CH$_{3}$C(C)CHC(CH)CH$_{3}$ adsorbed on the Ru(10-15) surface was studied in rev-vdW-DF2 (remark: this method missed its lab check), where its ΔE$_{form}$ (ref. CH$_{4}$(g) and H$_{2}$(g)) equals 4.30 eV.
An O atom (bonded to 2 In and 2 Zn; 3.86 Å from the defect) at interstitial H (charge -1; as a hydroxyl; nearest metals Ga at 2.5 Å, In at 2.7 Å, Zn at 3.0 Å, In at 3.4 Å and In at 3.5 Å) in amorphous InGaZnO4 (cooled at 270 K/ps) was studied in HSE06 on r2SCAN geometries (remark: such values missed their lab check; a learned potential made the glass; it may ionize in a larger cell; metals trap two of the electrons, and in HSE06 such forms are almost never as stable as charge +1), where its oxygen-17 quadrupolar coupling C_Q equals -1.14 MHz.
Within B2GP-PLYP-D3(BJ)//ωB97X-D3(BJ), the gas-phase dissociative electron attachment e⁻ + Ta(NtBu)H3 → TaH3⁻ + NtBu (remark: not checked against measurements) is found to have a thermodynamic threshold energy at 0 K of 6.23 eV.
Within LC-ωPBE-D3(BJ)/SMD//B3LYP-D4, Ge–O bond cleavage in Ge(OH)$_{3}$-OGeH$_{3}$ (a cluster model of GeO$_{2}$) by HCl in aqueous solution (microsolvated by 3 additional H2O, c(preassociated etchant) = 1 mol/L, associative path) (remark: this method missed its lab check) is found to have a Gibbs free energy barrier at 25 °C (largest rise from the reactants or any preceding minimum) of 32.4 kJ mol⁻¹ and a log10 k (Eyring, per bond, k in s⁻¹, 25 °C, 1 M preassociated etchant) of 7.1.
Within HSE06-D3(BJ)//r2SCAN+rVV10, the ligand transfer F* + Al(CH3)3 → CH3* + AlF(CH3)2, which hands CH3 to a top Li atom (originally bonded to 5 F) on LiF(100) surface (1.18 nm² surface cell) (remark: not checked against measurements; the ligand ends on another atom) is found to have an energy of the separated products relative to the separated reactants of 1.42 eV.
The reaction SiH4(g) → SiH3* + H* (dissociative adsorption; SiH3 goes to the Ge atom and H to the Si atom) at neighbouring atoms of two dimers in one row (bare Si and bare Ge) on bare silicon (001) wafer surface, 2×1 reconstructed (2.36 nm² surface cell) was studied in r2SCAN+rVV10 (remark: not checked against measurements), where its adsorption energy before reaction (negative if bound) equals -0.42 eV.
Within r2SCAN+rVV10, the reaction Si-O + NH3 → Si-NH2 + H-O of one molecule with one Si-O bond in Si$_{4}$O$_{5}$N$_{2}$ with an amorphous structure (for one 1.65 Å Si–O bond selected for low transition-state energy, attacked Si coordinated by 2 O and 2 N, leaving O by 2 Si, Si–O–Si angle 91°) (remark: not checked against measurements; a learned potential made the glass) is found to have a pre-reactive complex energy relative to the separated reactants (free molecule and empty glass) of -0.38 eV.
the aqueous cleavage of the In-O bond of In(OH)2(H2O)-OZn(OH)(H2O)2 (a cluster model of an oxide of In, Ga, Zn or Sn, such as IGZO or ITO) by H2O2 (keeping its O-O bond) (extra explicit waters: 3, etchant: 1 M, path: new group binds to the metal first) was studied in LC-ωPBE-D3(BJ)/SMD//B3LYP-D4 (remark: this method missed its lab check; the metal has fewer neighbors than in many solids, so may react far more easily than its film; the metal may hold too few waters; ωB97M-V's barriers on metals are below measured ones; forms with a further bridge, which can be much lower, were left out), where its Gibbs free energy barrier at 25 °C (largest rise from the reactants or any preceding minimum) equals 39.6 kJ mol⁻¹ and its decadic logarithm of the Eyring–Polanyi rate per bond in s⁻¹ at 25 °C with etchant at 1 mol dm⁻³ equals 5.9.
Within LAK on r2SCAN geometries, an In atom (with a share of the trapped electrons; neighbours O at 2.15, 2.15, 2.22 and 2.30 Å; nearest metal In at 2.98 Å; 1.91 Å from the defect) at an O vacancy (charge 0; the missing O was bonded to 4 In; nearest metals In at 1.7 Å, In at 1.9 Å, In at 2.4 Å, In at 2.7 Å and In at 3.5 Å) in amorphous In-Ga-Zn oxide (In:Ga:Zn = 4:1:1) (remark: such values missed their lab check, which had only other elements; a learned potential made the glass) is found to have a ¹¹⁵In C_Q of 302 MHz and an EFG tensor asymmetry of 0.57.
A C atom (in C6H16NSi; bonded to 2 H, N and C; one of 2 alike) of the adsorbed product of the step O-H* + SiMe3(NEt2) → O-SiMe2(NEt2)* + CH4 on OH-terminated α-cristobalite SiO$_{2}$(101) bearing 4.9 single Si–OH groups per square nanometer (θ = 0.61 nm⁻²) was studied in r2SCAN ΔSCF on r2SCAN+rVV10 geometries (remark: its lab check passed, but had no case like this; the product may have lower forms), where its C 1s BE (vs. E$_{vac}$ of the adsorbate-free surface, one-point calibration to experiment) equals 291.16 eV.
Within LAK + defect scattering theory, an Al antisite on the Ni site in Ni$_{2}$Al$_{3}$ (space group P-3m1, No. 164) (remark: not checked against measurements) is found to have a Δρ$_{0}$,avg/c in the dilute limit of 6.54 μΩ cm per at.%.
the gas-phase dissociative electron attachment e⁻ + SiH(NMe2)2 → Si(NMe2)2 + H⁻ was studied in CCSD(T)//ωB97X-D3(BJ) (remark: not checked against measurements), where its thermodynamic threshold energy at 0 K equals 1.10 eV.